Computed values

r²SCAN+rVV10//rev-vdW-DF2 predicts that atomic chlorine overlayer on the tungsten (110) surface (simulation cell of 1.14 nm² in the surface plane) (remark: lies above a mixture of thinner and denser layers in rev-vdW-DF2) has an average formation energy per adsorbed species at 11.4 per square nanometre, relative to Cl2 in the gas phase of -2.45 eV. transition-state theory on PBE0-D3(BJ) gives the gas-phase reaction TeH(iPr) → Te + C3H8 (remark: not checked against measurements; the products need a change of spin) a log10(k∞/s⁻¹) at 200 °C of -4.1, a log10(k∞/s⁻¹) at 300 °C of -1.1 and a log10(k∞/s⁻¹) at 400 °C of 1.0. transition-state theory on ωB97M-V//r²SCAN+rVV10 predicts that H2 adsorbed on a full inhibitor layer of (dimethylamino)trimethylsilane (bound by SiMe3(NMe2) + H* → SiC3H9* + C2H7N; 2.7 per nm²) on amorphous WO3 slab with a surface OH density of 4.1 per nm², modeling the native oxide on tungsten (supercell area 1.46 nm², p_gas = 10 Pa) (remark: r2SCAN+rVV10 missed its lab check on layers' densities and losses; one patch of a glass that a learned potential made) has a base-10 logarithm of the equilibrium fractional coverage of the intact adsorbate at 250 °C, without reactions of -7.6. transition-state theory on rev-vdW-DF2//r²SCAN+rVV10 gives the reaction [C2H3O2]* + Mo(cht)(CO)3 → [C2H3O2]Mo(cht)(CO)2* + CO (Mo(cht)(CO)3 = tricarbonyl(cycloheptatriene)molybdenum) at a full inhibitor layer of acetic acid (bound by AcOH + OH* → C2H3O2* + H2O; 5.4 per nm²), less one molecule per cell, on amorphous Al2O3 with 7.2 OH per nm² (1.11 nm² cell, gas at 10 Pa) (remark: not checked against measurements; from a constrained structure, not a true saddle; one patch of a glass that a learned potential made; the reference layer relaxed to a lower form; the slab has a lower form; with estimated vibrations) an Arrhenius activation energy of the surface reaction starting from the adsorbed state at 250 °C of 1.75 eV, a lg(k/s⁻¹) for the reaction starting from the adsorbed state, 250 °C of -5.0, a log10(k_rev/s⁻¹) at 250 °C of 6.9 and a log10 of the reactive sticking probability at 250 °C of -17.0.